DFT results

According to MACE-MPA-0 (machine-learned potential), Co3CuAl4 [P4/mmm] (-1.2% uniaxial strain along [100]) has an energy relative to the unstrained cell of 0.950 meV/atom and a uniaxial stress, positive in tension of -2.148 GPa.

According to GFN1-xTB (tight binding), Al2GaP2As [I4mm] (remark: without LO-TO splitting) has a top optical phonon of 263 cm-1.

At the hybrid DFT (HSE06) level, orthorhombic lead sulfide (PbS) [Amm2, No. 38] ((001) plane strained biaxially by +1.5%, remaining dimensions unchanged) shows a calculated band gap of 0.9 eV. Measurements on unstrained PbS (Fm-3m) find a band gap of 0.4 eV (298 K).

At the DFT (r2SCAN) level, LaLi5 [F-43m] shows a volume of 24 Å³/atom.

At the evGW0@r²SCAN level, monoclinic TeAsBr [C2/m, No. 12] (keeping the TeAsI lattice) shows a calculated band gap of 1.3 eV.

According to HSE03, La6C2SnSb [Fm-3m] has a density of states within about 0.2 eV of the Fermi level of 0.537 states/eV per atom, a shear modulus (Hill average) of 45.14 GPa, a Young's modulus (Hill average) of 110.6 GPa, an elastic constant C11 of 142.3 GPa, an elastic constant C12 of 29.23 GPa and an elastic constant C44 of 38.82 GPa.

At the SOGGA level, stannite copper cadmium tin selenide shows an energy of formation of -0.3 eV/atom.

According to DFT (r2SCAN), orthorhombic W2CoAg [Pmm2, No. 25] (at 6 gigapascals) has a longest distance from Ag to its first shell of neighbours of 2.844 Å and a change in volume of -2.309 %.

According to DFT (r2SCAN), tetragonal Zr2PtIr3Si4 [P-4m2, No. 115] (keeping the Zr2PtNi3Si4 lattice) has a bulk modulus of 351 GPa.

According to MN15-L, cubic silicon tetrachloride (SiCl4) [I-43m, No. 217] (at 1 gigapascals) has a hole mass (harmonic mean over directions) of 1.872 m_e.

According to DFT (PBEsol), orthorhombic La3RuGa [Fmmm, No. 69] ([001], [100] shear strain component = +3%) has a density of states within about 0.2 eV of the Fermi level of 0.748 states/eV per atom, an energy relative to the unstrained cell of 1.015 meV/atom and a shear stress of 0.425 GPa.

According to GAM, KAg2TlSe2 [P-3m1] has a volume of 31 Å³/atom.

According to DFT (PBEsol), ZnInF6 [R-3] has a density of states within about 0.2 eV of the Fermi level of 1.054 states/eV per atom.

At the MS2 level, cubic TaCoNiPt [F-43m, No. 216] shows a density of states within about 0.2 eV of the Fermi level of 0.594 states/eV per atom and a mean Fermi velocity of 3.071 10⁵ m/s.

According to DFT (PBEsol), rock-salt hafnium nitride (remark: doubtful) has an energy relative to the P63/mmc structure of -34.52 meV/atom.

According to SevenNet-0 (machine-learned potential), Ba2YAgO4 [P4/mmm] has a volume of 21 Å³/atom.